Calculated properties

crystal	space group	system	functional	remark	result
Si₂CN₄	Aea2, #41	In_C defect	DD-RSH-CAM	a charge may not be stable; the carriers may be the host's own; this method missed its lab check	(2+/3+) CTL above the VBM 0.18 eV; (2+/3+) CTL below the CBM 7.28 eV; (2-/1-) CTL above the VBM 5.45 eV; (2-/1-) CTL below the CBM 2.01 eV; (3-/2-) CTL above the VBM 5.61 eV; (3-/2-) CTL below the CBM 1.85 eV
substitutional Fe on the Zr site in freestanding 1T-ZrS₂ monolayer	-	-	HSE06 hybrid DFT	one charge is never the lowest in HSE06 (negative U); such values missed their lab check	(0/1+) CTL above the VBM 0.67 eV; (0/1+) CTL below the CBM 1.38 eV; (+1/0) charge transition level relative to the vacuum level -6.44 eV; (1-/0) CTL above the VBM 0.54 eV; (1-/0) CTL below the CBM 1.51 eV; (0/-1) charge transition level relative to the vacuum level -6.57 eV
2H-MoS₂	P6₃/mmc, #194	F_S defect, net spin 0 μB at charge +1 and 1 μB at charge 0	r2SCAN meta-GGA	this method missed its lab check	(0/1+) CTL above the VBM 0.44 eV; (0/1+) CTL below the CBM 0.55 eV
rutile TiO2	P42/mnm	Au on Ti's site, net spin 1 μB at charge -2 and 0 μB at charge -3, in a metastable form at charge -2	HSE06 hybrid DFT	depends on the cell's size; a lower state was found	(3-/2-) CTL above the VBM 2.52 eV; (3-/2-) CTL below the CBM 0.90 eV
sapphire (Al₂O₃)	-	Ca_Al–Zr_Al center, in its lowest form at each charge	DD-r²SCAN	not checked against measurements	(0/1+) CTL above the VBM 1.64 eV; pressure coefficient of the (+1/0) charge transition level with respect to the valence band edge -3 meV/GPa; linear pressure coefficient of E_CBM − ε(+1/0) 54 meV/GPa
rhombohedral YOF	R-3m	K on Y's site	DD-RSH-CAM	the carriers may be the host's own; a charge may not be stable; the host's gap may be too wide	(1+/2+) CTL above the VBM 1.90 eV; (1+/2+) CTL below the CBM 6.62 eV
BiSbTe3	P2/m	Cl on Te's site, an ordered alloy, on the 1e site with 2 Sb + 4 Bi neighbours at a mean 3.23 Å	r²SCAN+rVV10 with HSE06 band edges + a hydrogenic model with r²SCAN's band mass	an unsure finite-size correction; spin-orbit coupling matters here, and is left out; this method missed its lab check	(0/1+) CTL above the VBM 0.60 eV; (0/1+) CTL below the CBM 0.00 eV
zincblende ZnSe	-	Er_Zn defect	HSE06 + a hydrogenic model with r²SCAN's band mass	the host's gap may be too narrow; this method missed its lab check; 4f levels left out	(0/1+) CTL above the VBM 2.40 eV; (0/1+) CTL below the CBM 0.02 eV
monoclinic ZrO2	P21/c	Mg on Zr's site, net spin 1 μB at charge -1 and 0 μB at charge -2	HISS	one charge is never the lowest (negative U); this method missed its lab check	(2-/1-) CTL above the VBM 1.63 eV; (2-/1-) CTL below the CBM 4.50 eV
ordered Mg₀.₇₅Cd₀.₂₅Te	P4̄3m, #215	Si_Te defect, an ordered alloy	G0W0 from r²SCAN + r²SCAN+rVV10 relaxation energies	spin-orbit coupling matters here, and is left out; a charge may not be stable; an unsure finite-size correction; the host's gap may be too narrow; not converged with the cell's size; not checked against measurements	(2+/4+) CTL above the VBM 0.40 eV
antimonselite (Sb₂Se₃)	-	Sr_Sb defect, on the 4c site with 6 Se neighbours at a mean 2.95 Å	DD-RSH-CAM	this method missed its lab check	(1-/1+) CTL above the VBM 0.33 eV; (1-/1+) CTL below the CBM 1.04 eV
anosovite-type Ta₃N₅	-	Feᵢ defect	HSE06 hybrid DFT	a lower state may be missing; less sure for a partly filled d or f shell; this method missed its lab check	(2+/3+) CTL above the VBM 0.48 eV; (2+/3+) CTL below the CBM 1.79 eV; (1+/2+) CTL above the VBM 1.82 eV; (1+/2+) CTL below the CBM 0.45 eV
cubic CdTe	-	Re_Cd defect, net spin 0 μB at charge +1 and 1 μB at charge 0, in a metastable form at charge 0	HSE06 hybrid DFT	a lower electronic state was found	(0/1+) CTL above the VBM 1.32 eV; (0/1+) CTL below the CBM 0.20 eV
single Mn atom inserted into an organosilicate glass network (SiCOH) with a 2:3 ratio of methyl groups to Si atoms	-	mean over cells' lowest sites	PBEsol on r²SCAN geometries	not checked against measurements; the glass is a bond-switching model; this method may prefer other sites	(1+/2+) CTL above the VBM 2.66 eV; (0/1+) CTL above the VBM 2.72 eV
extra Mg atom in borophosphosilicate glass with 3 B and 2 P per 14 Si	-	mean over cells' lowest sites	HSE06 on r²SCAN geometries	not checked against measurements; the glass is a bond-switching model	(0/2+) CTL above the VBM 3.60 eV
diamond cubic Si	Fd3̄m, #227	Au_Si–Ge_Si center, net spin 3 μB at charge 0 and 2 μB at charge -1, in a metastable form at charge -1	HSE06 hybrid DFT	the spin is unsure; the pair isn't bound at some charges	(1-/0) CTL above the VBM 0.75 eV; (1-/0) CTL below the CBM 0.39 eV